First-principles data

With PBEsol, we obtain for Mg2BeO3 (Cc) a bulk elastic modulus of 142 GPa.
Calculations on orthorhombic WRuO5 (Amm2, orthorhombic) with PBEsol yield a bulk elastic modulus of 219 GPa.
With PBEsol, we obtain for rhombohedral In5Ga2P3Bi4 (R3m, rhombohedral) a bulk elastic modulus of 44 GPa.
With MACE-MPA-0 (machine-learned potential), we obtain for triclinic ordered BaSrTiSe2.5S1.5 (P1, triclinic) a bulk elastic modulus of 27 GPa.
With r2SCAN, we obtain for monoclinic HgCdMgS3 (Cm, monoclinic) a bulk elastic modulus of 60 GPa.
Calculations on tetragonal AuPd3Ca8 (P422, tetragonal) with MACE-MPA-0 (machine-learned potential) yield a bulk elastic modulus of 33 GPa.
Calculations on cubic CuAg7 (Fm-3m, cubic) with GFN1-xTB (tight binding) yield a bulk elastic modulus of 109 GPa.
With PET-OMat-S (machine-learned potential), we obtain for orthorhombic Mo2WTaC4 (Pmm2, orthorhombic) a bulk elastic modulus of 334 GPa.
Calculations on monoclinic SnSbTe3 (P21/m, monoclinic) with rVV10 yield a bulk elastic modulus of 34 GPa.
Calculations on rhombohedral ordered Cd0.2Zn0.8Se0.6Te0.4 (R3m, rhombohedral) with Stillinger-Weber (force field) yield a bulk elastic modulus of 67 GPa.
Calculations on trigonal ZnMg2Pd9 (P-3m1, trigonal) with PBEsol yield a bulk elastic modulus of 162 GPa.
Calculations on Co2Fe3 (C2/m) with MEAM (force field) yield a bulk elastic modulus of 200 GPa.
Calculations on rhombohedral ReBaF6 (R-3, rhombohedral) with PBEsol yield a bulk elastic modulus of 5 GPa.
With GFN1-xTB (tight binding), we obtain for tetragonal CGe3 (P-4m2, tetragonal) a bulk elastic modulus of 96 GPa.
Calculations on cubic ordered Na0.25Li0.75Cl0.75Br0.25 (Pm-3m, cubic) with MACE-MPA-0+D3(BJ) (machine-learned potential) yield a bulk elastic modulus of 37 GPa.
With PET-MAD-S 1.6 (machine-learned potential), we obtain for HfTaCu (P4/nmm) a bulk elastic modulus of 130 GPa.